* NaCoSnO4 in P-6: DFT-r2SCAN formation energy from the elements -1.6 eV atom⁻¹
* Na6Si2O7 in P1: DFT-r2SCAN formation energy from the elements -2.3 eV atom⁻¹ [measured: Na6Si2O7 (phase not stated): formation enthalpy -3632 kJ/mol (298 K)]
* CsSn in P42/nmc, no spin: DFT-r2SCAN formation energy from the elements -0.4 eV atom⁻¹
* NaOsGe4 in I4/mcm, no spin: DFT-r2SCAN formation energy from the elements 0.0 eV atom⁻¹
* Ba2RhN2 in I4/mmm: DFT-r2SCAN formation energy from the elements -0.5 eV atom⁻¹
* Zr3O in Pmma: DFT-r2SCAN formation energy from the elements -1.5 eV atom⁻¹
* Hf4OsIrGe2 in Amm2: DFT-r2SCAN formation energy from the elements -0.8 eV atom⁻¹
* CsAu2As in Pnma: DFT-r2SCAN formation energy from the elements -0.4 eV atom⁻¹
* Os3Al5 in P4/mmm: DFT-r2SCAN formation energy from the elements -0.6 eV atom⁻¹
* NaTlSe2 in I-42d: DFT-PBE formation energy from the elements -0.6 eV atom⁻¹
* Ba2Al6Se11 in P1: HSEsol formation energy from the elements -1.3 eV atom⁻¹
* double perovskite Ba2ScSbO6: DFT-PBE formation energy from the elements -2.7 eV atom⁻¹